Ga2HfCl6 (P-31m, No. 162) by HSE06 => theoretical band gap 3.78 eV
Ba2AuAs3 (Fmmm, No. 69) by r²SCAN+rVV10 => theoretical band gap 0.00 eV
Fe3CoGa (Cm, No. 8) by HSE06 => theoretical band gap 0.00 eV
SrPuO4 (C2/m, No. 12) by HSE06 => theoretical band gap 1.38 eV
ZrCoIr (Imma, No. 74) by r2SCAN => theoretical band gap 0.00 eV
ZnSnP4O12 (C2/c, No. 15) by HSE06 => theoretical band gap 4.92 eV
Sc8Sn2Te (C2/m) by r2SCAN => theoretical band gap 0.00 eV
Na2BaNiH8 (P-3m1, No. 164) by HSE06 => theoretical band gap 1.70 eV
Rb2K3NaCl6 (C2/m, No. 12) by HSE06 => theoretical band gap 6.38 eV
Rb2AlH5 (P4/mmm, No. 123) by HSE06 => theoretical band gap 3.24 eV
ordered MnAs0.5P0.5 (Pmmn, No. 59) by HSE06 => theoretical band gap 0.00 eV
As2Se2Cl (P-1, No. 2) by HSE06 => theoretical band gap 2.18 eV